Calculated properties

crystal  space group  theory  remark  E_form [eV/atom]  measured
Cu2HgSnSSe3  Aem2  r2SCAN  -  -0.31  -
TiCuB  R3m  r2SCAN  -  -0.45  -
HfPt6Al  Amm2  MACE-MPA-0 (machine-learned potential)  -  -0.92  -
Y2Mn2Ga2C  C2/m  HSE06  doubtful: it includes the strain energy of another functional's geometry  -0.39  -
ordered ZnS0.75Te0.125Se0.125  Pm  SevenNet-0 (machine-learned potential)  -  -0.73  -
Ti5Fe  C2/m  PBEsol  -  -0.12  -
dinickel germanide  Pnma  r2SCAN  -  -0.28  formation enthalpy = -110.1 kJ/mol
Sc4Ag2ZnAl  R-3m  optB86b-vdW  doubtful: it includes the strain energy of another functional's geometry  -0.35  -
Ga4AlB3As8  Pmm2  PBEsol  -  -0.06  -
SrBi4O6Br2  I4/mmm  r2SCAN  doubtful: it includes the strain energy of another functional's geometry  -1.56  -
Ta5WNb6  Immm  PBEsol  -  -0.01  -
ordered Mg0.75Zn0.25Se0.5Te0.5  Pmm2  MS-B86bl  doubtful: it includes the strain energy of another functional's geometry  -0.93  -